compound & space group & system & method & calculated band-gap energy [eV] & experiment \\
\hline
Y3N2H3 & R-3m & - & SCAN & 0.00 & - \\
tetragonal Hf$_2$Rh$_2$SnTe & No. 115 & - & r²SCAN & 1.08 & - \\
rhombohedral LiTlIn$_2$Se$_4$ & No. 166 & - & HSE06 & 0.98 & - \\
Ba5SiB2N6 & Imm2 & - & HSE06 with spin-orbit coupling & 1.86 & - \\
hexagonal Mg$_3$AsN & No. 194 & - & HSE06 & 1.92 & - \\
orthorhombic CuBe$_{11}$Se$_{12}$ & No. 43 & - & r2SCANh & 0.45 & - \\
rhombohedral Pd$_3$B$_2$ & No. 167 & - & r²SCAN & 0.00 & - \\
orthorhombic Y$_4$N$_2$Te$_3$ & No. 62 & - & HSE06 & 1.89 & - \\
rhombohedral BaPd$_3$O$_7$ & No. 148 & - & HSE06 & 2.79 & - \\
LuAcSe3 & Pnma & - & DD-r2SCANH with spin-orbit coupling & 3.22 & - \\
AcTh2P3 & Immm & - & r²SCAN & 0.00 & - \\
monoclinic CoCr$_3$Cl$_{12}$ & No. 12 & - & r2SCAN+U+rVV10 & 2.00 & - \\
CsK2Cu3P2 & R-3m & - & HSE06 & 1.99 & - \\
Mg2SeS & P-4m2 & - & DD-RSH-CAM with spin-orbit coupling & 4.68 & - \\
CaBi2O6 & I4/m & - & r²SCAN & 1.02 & - \\
Mg2SI2 & P-3c1 & - & HSE06 & 3.49 & - \\
SrNiO2 & P212121 & - & HSE06 & 3.81 & - \\
hexagonal KNbTe$_2$ & No. 194 & - & HSE06 & 0.96 & - \\
kesterite-type Cu$_2$ZnSiSe$_4$ & - & - & PBEsol & 0.66 & Cu2ZnSiSe4 (wurtz-stannite, Pmn21): band gap = 2.2 eV (300 K, indirect) \\
monoclinic MgScInS$_4$ & No. 13 & - & HSE06 & 2.61 & - \\
monoclinic LiCa$_3$YMg$_3$SeS$_7$ & No. 6 & - & DD-r2SCANH with spin-orbit coupling & 4.07 & - \\
Ta8Ni15Pt8 & P-4m2 & no spin & r²SCAN & 0.00 & - \\
orthorhombic Ga$_2$AlF$_7$ & No. 63 & - & HSE06 & 5.01 & - \\
monoclinic Rb$_3$Ba$_{10}$Cu$_2$Nb$_{15}$O$_{50}$ & No. 10 & - & HSE06 & 1.53 & - \\
hexagonal PtTl$_2$ & No. 194 & - & r²SCAN & 0.00 & PtTl2 (C16, I4/mcm): band gap = 0 eV (a metal, no gap) \\
Na2Mg2NiAl22Ti2O41 & C2/m & - & HSE06 & 4.14 & - \\
triclinic Bi$_4$RuNb$_{11}$O$_{36}$ & No. 2 & - & HSE06 & 2.39 & - \\
orthorhombic Sc$_2$SiAs & No. 63 & - & r2SCAN+rVV10 & 0.00 & - \\
ZnO & P42/mnm & - & r²SCAN & 1.21 & ZnO (P63mc): band gap = 3.2 eV (300 K) \\
orthorhombic SrNiIn$_4$ & No. 63 & - & r²SCAN & 0.00 & - \\
trigonal Ca$_2$(CN$_2$)F$_2$ & No. 164 & - & r2SCAN+rVV10 & 4.46 & - \\
CaMgW2N4 & P-3m1 & - & DD-r2SCANH with spin-orbit coupling & 1.12 & - \\